Ni3AuIn2 [P-6m2], neutral In-on-Ni antisite, 36-atom cell, from the pure elements | LDA (remark: doubtful: it includes the strain energy of another functional's geometry) | formation energy -0.1 eV
A15 Ti3Ir [Pm-3n], W substituting for Ti, 1 in 24 | r²SCAN | substitution energy 0.2 eV
CrB-type GaLa | GGA-PBEsol | volume 26 Å³/atom
ordered InSe0.5S0.5, free-standing 2D crystal | r²SCAN (remark: doubtful) | hole mass (harmonic mean over directions) 4.051 m_e